When Cs4KCuO2Te (space group No. 123) is calculated with MACE-MPA-0+D3(BJ) (machine-learned potential), the cell volume per atom is 35.4 A^3/atom. We ran DFT (r2SCAN) on a neutral Si vacancy in Y2SiSe (space group P4/mmm) (32-atom cell, from the pure elements) (remark: doubtful: it includes the strain energy of another functional's geometry) and found that its energy of formation is 1.76 eV.